Calculated properties

We ran HSE06 on palladium substituting for scandium in cubic scandium oxide (space group Ia-3) (substitutional site 8a, coordination number 6 with O ligands, mean bond length at the site 2.12 Å) and found that its ZPL energy for electron capture by the 0 charge state is 3.02 eV, its Franck-Condon shift dFC for capture of an electron by a center of charge 0 is 1.43 eV, its mean phonon energy ħω for electron capture at q = 0 is 70 meV, its Huang–Rhys factor S (lower bound, electron capture, q = 0) is 20.5, its classical barrier height Eb for radiationless electron capture at defect charge 0 is 0.44 eV and its PL peak position for radiative electron capture by the 0 charge state is 1.59 eV.
When palladium substituting for gallium in ordered Ga0.125Al0.875N (space group Cm) (ordered alloy) is calculated with DD-RSH-CAM, the ZPL energy for electron capture by the 0 charge state is 3.04 eV, the Franck-Condon shift dFC for capture of an electron by a center of charge 0 is 0.59 eV, the mean phonon energy ħω for electron capture at q = 0 is 86 meV, the Huang–Rhys factor S (lower bound, electron capture, q = 0) is 6.9, the classical barrier height Eb for radiationless electron capture at defect charge 0 is 2.52 eV and the PL peak position for radiative electron capture by the 0 charge state is 2.44 eV.
When chromium substituting for boron in Al7BN8 (space group Cm) (ordered alloy) is calculated with HSE06 (remark: this method missed its lab check on levels), the 0–0 transition energy for hole capture starting from charge state -1 is 2.98 eV, the Franck-Condon shift dFC for capture of a hole by a center of charge -1 is 0.84 eV, the mean phonon energy of the q → q + 1 hole-capture transition with q = -1 is 78 meV, the lower bound on the Huang–Rhys factor S for hole capture in charge state -1 is 10.7, the crossing-point barrier for nonradiative multiphonon hole capture by the center in charge state -1 is 1.37 eV and the peak emission energy Eem for hole capture at charge -1 (if radiative) is 2.14 eV.
We ran HSE06 on the titanium interstitial in zinc orthostannate (Zn2SnO4) (space group P4122) (remark: a lower state may be missing; the guest may have taken a host atom's site; this method missed its lab check on levels) and found that its 0–0 transition energy for hole capture starting from charge state +3 is 2.26 eV, its Franck-Condon shift dFC for capture of a hole by a center of charge +3 is 1.02 eV, its mean phonon energy of the q → q + 1 hole-capture transition with q = +3 is 69 meV, its lower bound on the Huang–Rhys factor S for hole capture in charge state +3 is 14.8, its crossing-point barrier for nonradiative multiphonon hole capture by the center in charge state +3 is 0.37 eV and its peak emission energy Eem for hole capture at charge +3 (if radiative) is 1.24 eV.
When Zn on Si's site in Si2CN4 (space group Aea2) is calculated with r²SCAN with HSE06 band edges + a polaron self-interaction correction, the ZPL energy for electron capture by the -1 charge state is 3.36 eV, the Franck-Condon shift dFC for capture of an electron by a center of charge -1 is 0.70 eV, the mean phonon energy ħω for electron capture at q = -1 is 98 meV, the Huang–Rhys factor S (lower bound, electron capture, q = -1) is 7.1, the classical barrier height Eb for radiationless electron capture at defect charge -1 is 2.53 eV and the FWHM at 300 K of the luminescence from electron capture by a centre of charge -1 is 0.63 eV.
When Pd on Al's site in luzonite Ga3AlAs4 (space group P-43m) (an ordered alloy) is calculated with r²SCAN with HSE06 band edges, the ZPL energy for electron capture by the 0 charge state is 0.93 eV.
We ran HSE06 on iron substituting for bismuth in rhombohedral bismuth selenide (remark: this method missed its lab check on levels) and found that its ZPL energy for electron capture by the 0 charge state is 0.60 eV, its Franck-Condon shift dFC for capture of an electron by a center of charge 0 is 0.26 eV, its mean phonon energy ħω for electron capture at q = 0 is 18 meV, its Huang–Rhys factor S (lower bound, electron capture, q = 0) is 14.3, its classical barrier height Eb for radiationless electron capture at defect charge 0 is 0.12 eV and its PL peak position for radiative electron capture by the 0 charge state is 0.35 eV.
When cerium substituting for magnesium in ordered Mg0.5Zn0.5O (space group Pmc21) (ordered alloy) is calculated with r²SCAN with HSE06 band edges (remark: an unsure finite-size correction; not checked against measurements), the 0–0 transition energy for hole capture starting from charge state +1 is 2.10 eV, the Franck-Condon shift dFC for capture of a hole by a center of charge +1 is 0.76 eV, the mean phonon energy of the q → q + 1 hole-capture transition with q = +1 is 64 meV, the lower bound on the Huang–Rhys factor S for hole capture in charge state +1 is 11.9, the crossing-point barrier for nonradiative multiphonon hole capture by the center in charge state +1 is 0.58 eV and the 300 K emission peak width (FWHM) for capture of a VBM hole by the +1 charge state is 0.57 eV.
We ran HSE06 on the iron interstitial in ferroelectric lithium niobate (remark: a lower state may be missing; a less sure level; the guest may have taken a host atom's site; this method missed its lab check on levels) and found that its 0–0 transition energy for hole capture starting from charge state +2 is 3.15 eV, its Franck-Condon shift dFC for capture of a hole by a center of charge +2 is 1.06 eV, its mean phonon energy of the q → q + 1 hole-capture transition with q = +2 is 73 meV, its lower bound on the Huang–Rhys factor S for hole capture in charge state +2 is 14.6, its crossing-point barrier for nonradiative multiphonon hole capture by the center in charge state +2 is 1.02 eV and its peak emission energy Eem for hole capture at charge +2 (if radiative) is 2.08 eV.
When hafnium substituting for aluminum in ordered AlSb0.125As0.875 (space group F-43m) (ordered alloy, 16e site, 4 As neighbours at a mean 2.48 Å) is calculated with DD-RSH-CAM (remark: this method missed its lab check on levels), the 0–0 transition energy for hole capture starting from charge state 0 is 1.45 eV, the Franck-Condon shift dFC for capture of a hole by a center of charge 0 is 0.10 eV, the peak emission energy Eem for hole capture at charge 0 (if radiative) is 1.35 eV and the 300 K emission peak width (FWHM) for capture of a VBM hole by the 0 charge state is 0.17 eV.
When boron substituting for oxygen in zinc oxide (ZnO) is calculated with r²SCAN with HSE06 band edges (remark: an unsure finite-size correction), the ZPL energy for electron capture by the +5 charge state is 1.61 eV, the Franck-Condon shift dFC for capture of an electron by a center of charge +5 is 0.71 eV and the classical barrier height Eb for radiationless electron capture at defect charge +5 is 0.29 eV.
When platinum substituting for aluminum in ordered Sc0.125Al0.875N (space group Cm) (ordered alloy, Wyckoff position 2a, coordinated by 4 N at an average distance of 1.91 Å) is calculated with DD-RSH-CAM, the 0–0 transition energy for hole capture starting from charge state -1 is 3.09 eV, the Franck-Condon shift dFC for capture of a hole by a center of charge -1 is 0.97 eV, the mean phonon energy of the q → q + 1 hole-capture transition with q = -1 is 50 meV, the crossing-point barrier for nonradiative multiphonon hole capture by the center in charge state -1 is 1.15 eV, the peak emission energy Eem for hole capture at charge -1 (if radiative) is 2.11 eV and the 300 K emission peak width (FWHM) for capture of a VBM hole by the -1 charge state is 0.60 eV.